Calculated properties

DFT-PBEsol gives Mg7S6Se (Imm2) a calculated largest gap near E_F of 2.811 eV and a calculated E_LUMO − E_HOMO of 2.811 eV.